First-principles data

| Formula | Symmetry | Method | Plasma frequency ω_p of the free electrons [eV] |
|---|---|---|---|
| La2IrTe (lanthanum iridium telluride) | R-3m | r2SCAN, from the optical spectrum | 3.57 |